Computed values

| crystal | symmetry | case | functional | wavenumber below which modes carry 50% of the heat in a polycrystal with 100 nm grains [1/cm] | wavenumber below which modes carry 90% of the heat in a polycrystal with 100 nm grains [1/cm] |
|---|---|---|---|---|---|
| rhombohedral CaBiO3 | R3, no. 146 | absolute temperature 300 K | r²SCAN | 56 | 183 |